First-principles data

With r²SCAN, we obtain for Zr4N3 (C2/m) an exothermicity of the reaction with Mg(s) of 0.00 eV per Mg atom and a mass of Mg taken up in step 1 relative to initial sample mass of 0.0 %.
With r²SCAN, we obtain for Ga3CuZr2 (Cm) an exothermicity of the reaction with Mg(s) of 0.23 eV per Mg atom and a mass of Mg taken up in step 1 relative to initial sample mass of 3.6 %.